DFT results

Sr2CaTi3O9 (P4/mmm) by r²SCAN with the gap of HSE06, with independent particles -> largest principal static electronic refractive index n(0) 2.22, E0 (Wemple-DiDomenico model) 7.3 eV
CuCr2O4 (I41/amd) by hybrid DFT (HSE06) (remark: without scattering by spins) -> a-axis lattice thermal conductivity at room temperature (BTE, HSE06) 7.66 W/m·K, κL along b at room temperature (BTE, HSE06) 7.66 W/m·K, HSE06 lattice thermal conductivity κ_lat in the c direction at room temperature from the phonon Boltzmann equation 6.08 W/m·K, average isotopically pure lattice thermal conductivity at room temperature (BTE, HSE06) 7.17 W/m·K, κL along the highest-κL direction (BTE, HSE06, 300 K) 7.66 W/m·K
TlIn3S5 (C2/m) by r²SCAN+rVV10 -> B0 44 GPa
Sn3SbTe2 (Immm) by r²SCAN+rVV10 -> theoretical density 6.70 g/cc, decomposition energy (negative if stable) 23 meV/atom, atomization energy per atom 3.20 eV/atom, DOS(EF) 0.42 per eV per atom
AgHg2InSe4 (Cm) by hybrid DFT (HSE06) -> calculated lowest direct bandgap 0.20 eV
Ba2CrTaO6 (10-10) (P63/mmc) by r²SCAN+U -> surface energy σ 1.3 J/m^2
Li3Au13 (Im-3m) by DFT (r2SCAN) -> total magnetic moment per atom 0.0 μB per atom
Sc3Ni4Ge4 (Immm) by DFT (r2SCAN) -> total magnetic moment per atom 0.0 μB per atom